* C13H10ClN3O3 in P-1: r²SCAN+rVV10 mean C Bader volume 8.7 Å³, mean H Bader volume 5.4 Å³, mean O Bader volume 16.3 Å³, mean N Bader volume 14.1 Å³, mean Cl Bader volume 28.8 Å³
* Ca2Ni5Sb3 in Cmc21: r2SCAN meta-GGA mean Ca Bader volume 13.8 Å³, mean Ni Bader volume 14.9 Å³, mean Sb Bader volume 25.7 Å³